Relaxed structures from a DFT study of interstitial Cl at the 90° Shockley partial in Si (Fd-3m)

They can include metastable forms and reference structures, such as a clean host or a free molecule. Learned potentials proposed many of the starting structures, and made any amorphous part.

The defect in the dipole's cell (ClSi576, charge -1), relaxed in r2SCAN:
577
Lattice="18.8433 -18.9121 -0.0004 21.0148 18.9121 -0.0003 0 0 15.3992" pbc="T T T"
Si 16.454 -12.991 0.04
Si 23.084 -12.985 0.043
Si 18.669 -12.201 0.036
Si 25.255 -12.149 0.039
Si 11.928 -9.857 0.032
Si 18.64 -9.841 0
Si 14.167 -9.053 0
Si 9.704 -5.793 0.048
Si 31.885 -3.011 0.023
Si 30.715 5.779 0.044
Si 26.234 6.648 0.01
Si 32.945 6.654 0.045
Si 26.258 9.04 0.025
Si 28.495 9.849 0.039
Si 21.785 9.855 0.004
Si 21.757 12.215 0.029
Si 17.355 12.991 0.013
Si 23.97 13.008 0.045
Si 17.271 15.342 0.042
Si 21.007 -16.147 0.089
Si 16.548 -15.351 0.073
Si 7.475 -6.661 0.052
Si 9.694 -3.375 0.068
Si 5.072 -2.744 0.099
Si 37.969 -0.392 0.13
Si 35.35 2.752 0.079
Si 8.642 2.902 0.129
Si 30.725 3.358 0.054
Si 4.339 3.574 0.095
Si 23.876 15.366 0.077
Si 19.44 16.161 0.062
Si 31.578 -0.721 0.246
Si 4.744 -0.388 0.244
Si 2.49 0.409 0.162
Si 35.716 0.396 0.151
Si 9.086 0.624 0.53
Si 29.33 -0.807 0.879
Si 11.35 0.631 1.43
Si 15.729 -0.399 1.701
Si 30.746 -6.782 1.845
Si 13.145 -3.477 1.828
Si 19.918 -3.537 1.849
Si 26.474 -3.524 1.832
Si 28.718 -2.886 1.767
Si 15.444 -2.745 1.829
Si 22.495 -0.387 1.83
Si 17.986 0.393 1.773
Si 24.807 0.4 1.841
Si 18.277 2.741 1.83
Si 11.769 2.912 1.787
Si 13.983 3.597 1.808
Si 14.049 5.935 1.842
Si 15.294 -9.841 1.929
Si 21.956 -9.831 1.923
Si 28.52 -9.786 1.87
Si 17.527 -9.054 1.92
Si 24.153 -9.016 1.915
Si 17.566 -6.69 1.883
Si 24.185 -6.666 1.883
Si 32.951 -6.045 1.923
Si 13.082 -5.859 1.882
Si 19.801 -5.897 1.881
Si 26.392 -5.876 1.861
Si 22.163 -2.731 1.853
Si 24.984 2.749 1.889
Si 20.513 3.55 1.855
Si 27.347 5.813 1.939
Si 20.626 5.909 1.881
Si 16.257 6.697 1.868
Si 22.86 6.703 1.901
Si 9.683 6.808 1.864
Si 16.286 9.038 1.896
Si 22.897 9.067 1.925
Si 11.905 9.814 1.858
Si 18.48 9.85 1.912
Si 25.127 9.859 1.936
Si 18.449 12.203 1.939
Si 17.697 -16.139 2.002
Si 19.893 -15.343 2.006
Si 13.087 -13.024 1.976
Si 19.79 -12.987 1.966
Si 15.314 -12.213 1.961
Si 21.987 -12.188 1.962
Si 10.812 -9.034 1.96
Si 10.825 -6.627 1.961
Si 6.32 -5.884 1.98
Si 32.938 -3.734 1.96
Si 6.248 -3.511 2.013
Si 35.035 -2.779 1.977
Si 8.467 -2.647 2.027
Si 31.937 2.638 2.018
Si 5.436 2.773 2.032
Si 27.291 3.408 1.956
Si 34.162 3.513 2
Si 7.563 3.667 2.041
Si 7.506 6 1.97
Si 29.597 6.611 1.969
Si 29.608 9.02 1.963
Si 25.106 12.227 1.963
Si 20.645 13.004 1.956
Si 20.546 15.359 1.988
Si 22.74 16.157 2.006
Si 1.429 -0.393 2.078
Si 34.679 -0.426 2.093
Si 39.044 0.415 2.05
Si 32.413 0.285 2.186
Si 5.805 0.426 2.198
Cl 29.261 0.703 2.315
Si 8.083 -0.309 2.386
Si 12.366 -0.305 3.423
Si 14.656 0.404 3.599
Si 29.714 -3.703 3.736
Si 12.023 -2.647 3.744
Si 19.067 -0.401 3.695
Si 21.319 0.408 3.711
Si 14.989 2.747 3.725
Si 10.768 3.761 3.737
Si 18.641 -9.84 3.85
Si 25.233 -9.808 3.844
Si 14.168 -9.05 3.85
Si 20.856 -9.043 3.843
Si 27.428 -9.023 3.798
Si 14.198 -6.67 3.811
Si 20.893 -6.686 3.81
Si 27.44 -6.696 3.788
Si 29.66 -6.017 3.759
Si 16.452 -5.904 3.801
Si 23.108 -5.877 3.808
Si 16.551 -3.542 3.758
Si 23.224 -3.523 3.784
Si 18.812 -2.753 3.762
Si 25.45 -2.726 3.784
Si 21.597 2.76 3.777
Si 17.212 3.535 3.756
Si 23.857 3.552 3.803
Si 17.322 5.89 3.789
Si 23.964 5.917 3.824
Si 10.777 6.067 3.775
Si 12.997 6.74 3.771
Si 19.535 6.698 3.807
Si 26.214 6.699 3.832
Si 13.004 9.059 3.784
Si 19.573 9.056 3.835
Si 15.208 9.817 3.828
Si 21.008 -16.146 3.94
Si 16.554 -15.349 3.921
Si 16.457 -12.989 3.89
Si 23.085 -12.983 3.894
Si 18.672 -12.199 3.885
Si 25.257 -12.145 3.889
Si 11.93 -9.853 3.884
Si 7.476 -6.655 3.899
Si 9.706 -5.788 3.896
Si 9.696 -3.372 3.916
Si 31.893 -2.965 3.886
Si 5.072 -2.744 3.95
Si 25.754 -0.388 3.87
Si 35.36 2.753 3.926
Si 4.34 3.575 3.946
Si 30.717 5.793 3.907
Si 32.948 6.661 3.9
Si 26.248 9.074 3.855
Si 21.786 9.855 3.851
Si 28.494 9.858 3.884
Si 15.186 12.144 3.865
Si 21.757 12.214 3.879
Si 17.355 12.992 3.869
Si 23.971 13.005 3.893
Si 17.268 15.343 3.91
Si 23.876 15.364 3.927
Si 19.439 16.161 3.919
Si 37.987 -0.39 3.974
Si 2.487 0.408 4.02
Si 35.747 0.402 3.997
Si 28.328 2.739 4.044
Si 8.643 2.901 3.978
Si 30.711 3.378 3.954
Si 4.742 -0.388 4.098
Si 31.559 -0.685 4.162
Si 9.087 0.622 4.377
Si 27.785 0.514 4.819
Si 11.353 0.629 5.277
Si 29.596 -0.676 5.531
Si 15.733 -0.398 5.548
Si 17.992 0.391 5.618
Si 11.77 2.911 5.636
Si 28.523 -9.788 5.716
Si 30.746 -6.782 5.694
Si 17.557 -6.695 5.732
Si 24.186 -6.67 5.735
Si 13.085 -5.854 5.731
Si 19.788 -5.903 5.728
Si 26.395 -5.88 5.719
Si 13.148 -3.474 5.677
Si 19.892 -3.545 5.694
Si 26.489 -3.531 5.706
Si 28.727 -2.859 5.662
Si 15.447 -2.744 5.676
Si 22.122 -2.734 5.695
Si 22.3 -0.377 5.673
Si 24.511 0.426 5.68
Si 18.275 2.739 5.678
Si 24.928 2.778 5.748
Si 20.508 3.549 5.702
Si 13.985 3.594 5.657
Si 14.051 5.931 5.692
Si 20.626 5.909 5.73
Si 16.26 6.693 5.719
Si 22.856 6.708 5.749
Si 9.685 6.806 5.711
Si 11.909 9.814 5.705
Si 13.093 -13.027 5.825
Si 19.788 -12.989 5.816
Si 15.317 -12.213 5.811
Si 21.986 -12.19 5.812
Si 15.293 -9.842 5.778
Si 21.955 -9.833 5.773
Si 17.524 -9.057 5.769
Si 10.815 -9.021 5.809
Si 24.152 -9.019 5.765
Si 10.829 -6.618 5.811
Si 32.936 -6.001 5.792
Si 6.321 -5.884 5.83
Si 32.892 -3.678 5.846
Si 35.016 -2.765 5.837
Si 34.179 3.511 5.848
Si 27.182 3.674 5.838
Si 7.507 5.999 5.819
Si 27.296 6 5.803
Si 29.591 6.648 5.819
Si 16.288 9.035 5.75
Si 29.61 9.046 5.814
Si 22.896 9.07 5.774
Si 18.482 9.849 5.763
Si 25.126 9.86 5.789
Si 18.45 12.203 5.793
Si 25.107 12.228 5.814
Si 20.646 13.004 5.808
Si 20.548 15.361 5.842
Si 17.694 -16.141 5.854
Si 19.891 -15.346 5.857
Si 6.25 -3.511 5.863
Si 8.469 -2.647 5.877
Si 1.418 -0.395 5.936
Si 34.736 -0.406 5.949
Si 39.026 0.41 5.916
Si 31.963 2.635 5.858
Si 5.438 2.773 5.881
Si 7.565 3.666 5.89
Si 22.742 16.157 5.859
Si 5.809 0.426 6.048
Si 32.491 0.303 6.053
Si 8.087 -0.309 6.236
Si 27.673 0.502 7.238
Si 12.368 -0.304 7.273
Si 14.659 0.402 7.45
Si 27.42 -9.049 7.646
Si 27.427 -6.731 7.636
Si 29.652 -6.087 7.625
Si 29.661 -3.797 7.583
Si 16.544 -3.544 7.611
Si 23.188 -3.53 7.622
Si 18.802 -2.756 7.617
Si 25.397 -2.719 7.612
Si 12.025 -2.646 7.594
Si 19.028 -0.401 7.571
Si 25.516 -0.359 7.62
Si 21.256 0.418 7.602
Si 14.99 2.745 7.575
Si 21.571 2.766 7.639
Si 17.212 3.53 7.607
Si 10.77 3.761 7.587
Si 17.324 5.884 7.639
Si 10.778 6.066 7.624
Si 12.999 6.738 7.621
Si 13.006 9.058 7.632
Si 16.455 -12.992 7.74
Si 23.082 -12.989 7.743
Si 18.669 -12.202 7.736
Si 25.253 -12.155 7.738
Si 11.925 -9.858 7.731
Si 18.637 -9.843 7.699
Si 25.225 -9.823 7.692
Si 14.164 -9.055 7.699
Si 20.851 -9.048 7.692
Si 14.194 -6.673 7.661
Si 20.88 -6.692 7.657
Si 16.447 -5.907 7.652
Si 23.092 -5.884 7.651
Si 9.707 -5.785 7.748
Si 31.76 -2.86 7.727
Si 28.313 2.751 7.686
Si 23.824 3.571 7.663
Si 30.704 5.781 7.741
Si 23.951 5.934 7.683
Si 19.536 6.696 7.658
Si 32.938 6.653 7.742
Si 26.189 6.751 7.729
Si 19.574 9.054 7.685
Si 26.237 9.11 7.735
Si 15.207 9.822 7.677
Si 21.787 9.854 7.702
Si 28.492 9.867 7.741
Si 15.182 12.153 7.711
Si 21.76 12.213 7.729
Si 17.352 12.996 7.72
Si 23.973 13.006 7.745
Si 21.007 -16.15 7.79
Si 16.554 -15.351 7.774
Si 7.477 -6.649 7.753
Si 9.698 -3.369 7.767
Si 5.075 -2.745 7.8
Si 31.164 -0.571 7.841
Si 35.361 2.75 7.78
Si 8.644 2.901 7.828
Si 30.695 3.358 7.751
Si 4.338 3.571 7.795
Si 17.262 15.349 7.756
Si 23.88 15.364 7.777
Si 19.435 16.161 7.773
Si 4.745 -0.389 7.947
Si 37.972 -0.393 7.854
Si 2.49 0.406 7.869
Si 35.723 0.397 7.89
Si 9.091 0.622 8.228
Si 28.92 -0.53 8.945
Si 11.357 0.629 9.129
Si 28.626 -2.843 9.422
Si 15.719 -0.399 9.41
Si 30.752 -6.808 9.549
Si 26.428 -3.576 9.523
Si 13.145 -3.477 9.529
Si 19.888 -3.547 9.549
Si 15.443 -2.746 9.531
Si 22.118 -2.737 9.548
Si 22.301 -0.38 9.534
Si 17.969 0.392 9.491
Si 24.514 0.436 9.547
Si 18.265 2.739 9.537
Si 11.771 2.911 9.487
Si 13.987 3.591 9.509
Si 14.053 5.929 9.542
Si 15.288 -9.847 9.628
Si 21.946 -9.842 9.622
Si 28.523 -9.796 9.566
Si 17.52 -9.061 9.619
Si 24.141 -9.032 9.612
Si 17.554 -6.698 9.583
Si 24.162 -6.689 9.577
Si 32.919 -5.967 9.618
Si 13.082 -5.858 9.582
Si 19.785 -5.905 9.579
Si 26.366 -5.915 9.552
Si 32.857 -3.625 9.644
Si 24.924 2.772 9.583
Si 27.224 3.536 9.615
Si 20.495 3.554 9.565
Si 20.619 5.913 9.587
Si 27.31 5.904 9.629
Si 16.262 6.687 9.567
Si 22.848 6.714 9.609
Si 9.685 6.801 9.562
Si 16.291 9.027 9.592
Si 22.893 9.075 9.631
Si 11.912 9.794 9.562
Si 18.483 9.846 9.612
Si 18.453 12.201 9.638
Si 17.698 -16.142 9.704
Si 19.893 -15.347 9.708
Si 13.079 -13.035 9.669
Si 19.786 -12.992 9.666
Si 15.308 -12.22 9.659
Si 21.983 -12.196 9.662
Si 10.811 -9.03 9.658
Si 10.826 -6.624 9.661
Si 6.321 -5.88 9.683
Si 6.252 -3.509 9.715
Si 34.996 -2.758 9.675
Si 8.471 -2.645 9.728
Si 31.93 2.626 9.686
Si 5.436 2.772 9.731
Si 34.157 3.501 9.687
Si 7.564 3.665 9.739
Si 7.506 5.996 9.669
Si 29.587 6.623 9.662
Si 29.607 9.03 9.662
Si 25.118 9.88 9.66
Si 25.104 12.242 9.676
Si 20.649 13.001 9.657
Si 20.552 15.357 9.688
Si 22.746 16.154 9.709
Si 1.431 -0.397 9.789
Si 34.57 -0.417 9.781
Si 32.232 0.25 9.804
Si 39.046 0.412 9.766
Si 5.809 0.425 9.898
Si 8.087 -0.308 10.086
Si 27.927 0.316 10.993
Si 12.366 -0.305 11.13
Si 14.656 0.402 11.313
Si 29.643 -6.037 11.438
Si 29.647 -3.726 11.366
Si 25.415 -2.735 11.445
Si 12.024 -2.648 11.447
Si 19.035 -0.402 11.43
Si 25.675 -0.383 11.377
Si 14.987 2.745 11.431
Si 10.768 3.76 11.438
Si 18.636 -9.844 11.549
Si 25.227 -9.818 11.54
Si 14.163 -9.056 11.549
Si 20.85 -9.049 11.542
Si 27.424 -9.043 11.493
Si 14.194 -6.674 11.512
Si 20.882 -6.691 11.508
Si 27.427 -6.723 11.474
Si 16.448 -5.908 11.504
Si 23.095 -5.886 11.5
Si 16.545 -3.545 11.464
Si 23.196 -3.53 11.471
Si 18.804 -2.756 11.472
Si 21.269 0.415 11.463
Si 28.358 2.636 11.478
Si 21.581 2.764 11.488
Si 17.21 3.53 11.465
Si 23.838 3.565 11.509
Si 17.322 5.884 11.493
Si 23.956 5.925 11.532
Si 10.777 6.065 11.476
Si 12.999 6.73 11.473
Si 19.534 6.696 11.516
Si 13.008 9.047 11.485
Si 19.573 9.054 11.538
Si 15.206 9.82 11.509
Si 15.183 12.151 11.524
Si 21.008 -16.148 11.641
Si 16.547 -15.353 11.618
Si 16.451 -12.993 11.588
Si 23.083 -12.987 11.593
Si 18.667 -12.204 11.585
Si 25.254 -12.152 11.587
Si 11.924 -9.861 11.58
Si 7.476 -6.656 11.602
Si 9.706 -5.789 11.598
Si 9.697 -3.372 11.618
Si 31.788 -2.897 11.595
Si 35.35 2.75 11.617
Si 30.709 3.352 11.59
Si 4.34 3.572 11.646
Si 30.706 5.775 11.592
Si 32.939 6.65 11.591
Si 26.208 6.702 11.556
Si 26.247 9.076 11.574
Si 21.786 9.854 11.559
Si 28.493 9.857 11.589
Si 21.76 12.213 11.582
Si 17.352 12.995 11.56
Si 23.972 13.008 11.605
Si 17.263 15.348 11.586
Si 23.88 15.365 11.633
Si 19.435 16.161 11.61
Si 5.075 -2.744 11.651
Si 37.95 -0.394 11.669
Si 2.496 0.408 11.721
Si 35.688 0.392 11.674
Si 8.642 2.901 11.678
Si 4.748 -0.388 11.8
Si 31.313 -0.611 11.873
Si 9.086 0.623 12.078
Si 29.042 -0.62 12.775
Si 11.349 0.63 12.98
Si 28.672 -2.891 13.289
Si 15.732 -0.4 13.268
Si 24.64 0.415 13.335
Si 11.768 2.911 13.339
Si 28.52 -9.789 13.417
Si 30.742 -6.783 13.374
Si 17.559 -6.694 13.433
Si 24.17 -6.685 13.427
Si 13.083 -5.859 13.433
Si 19.792 -5.901 13.43
Si 26.377 -5.914 13.4
Si 26.452 -3.575 13.365
Si 13.146 -3.478 13.381
Si 19.901 -3.542 13.399
Si 15.446 -2.746 13.384
Si 22.136 -2.734 13.397
Si 22.387 -0.382 13.361
Si 17.991 0.39 13.354
Si 18.276 2.738 13.39
Si 24.957 2.758 13.417
Si 20.511 3.547 13.419
Si 27.262 3.479 13.426
Si 13.982 3.593 13.362
Si 14.05 5.93 13.396
Si 20.627 5.907 13.44
Si 16.257 6.695 13.414
Si 9.684 6.806 13.412
Si 16.286 9.036 13.436
Si 11.905 9.812 13.399
Si 13.087 -13.024 13.52
Si 19.784 -12.992 13.515
Si 15.314 -12.214 13.509
Si 21.982 -12.195 13.512
Si 15.292 -9.843 13.478
Si 21.949 -9.84 13.471
Si 17.524 -9.057 13.47
Si 10.812 -9.033 13.508
Si 24.145 -9.03 13.462
Si 10.826 -6.627 13.511
Si 32.942 -6.028 13.454
Si 6.321 -5.887 13.533
Si 32.911 -3.711 13.47
Si 35.019 -2.775 13.517
Si 31.954 2.649 13.543
Si 34.176 3.515 13.539
Si 27.329 5.86 13.46
Si 7.506 5.999 13.519
Si 29.592 6.617 13.512
Si 22.859 6.703 13.463
Si 29.607 9.024 13.512
Si 22.898 9.065 13.482
Si 25.13 9.848 13.506
Si 18.48 9.85 13.46
Si 18.449 12.203 13.484
Si 25.109 12.22 13.524
Si 20.644 13.005 13.505
Si 20.548 15.361 13.533
Si 17.688 -16.142 13.551
Si 19.887 -15.348 13.556
Si 6.25 -3.513 13.565
Si 8.468 -2.648 13.578
Si 1.414 -0.393 13.628
Si 34.674 -0.421 13.624
Si 39.019 0.41 13.597
Si 5.438 2.773 13.582
Si 7.565 3.668 13.59
Si 22.74 16.161 13.556
Si 32.409 0.304 13.696
Si 5.813 0.427 13.749
Si 8.088 -0.31 13.937
Si 28.044 0.318 14.749
Si 12.359 -0.306 14.976
Si 29.699 -3.757 15.24
Si 25.777 -0.392 15.204
Si 14.648 0.402 15.156
Si 27.424 -9.035 15.347
Si 27.429 -6.712 15.333
Si 29.655 -6.06 15.296
Si 16.555 -3.542 15.314
Si 23.218 -3.523 15.321
Si 18.819 -2.753 15.323
Si 25.445 -2.731 15.289
Si 12.021 -2.649 15.295
Si 19.096 -0.403 15.28
Si 21.364 0.401 15.315
Si 28.389 2.629 15.339
Si 14.987 2.745 15.279
Si 21.61 2.754 15.338
Si 17.208 3.537 15.31
Si 10.767 3.763 15.288
Si 17.32 5.893 15.339
Si 10.775 6.068 15.326
Si 12.994 6.744 15.321
Si 13.001 9.065 15.331
Si 25.228 -9.814 15.393
Si 20.856 -9.044 15.393
Si 14.198 -6.671 15.362
Si 20.892 -6.686 15.358
Si 16.453 -5.904 15.354
Si 23.108 -5.879 15.351
Si 23.874 3.539 15.359
Si 23.972 5.903 15.382
Si 19.533 6.7 15.36
Si 19.571 9.057 15.384
Si 15.208 9.811 15.364
Si 15.19 12.136 15.386
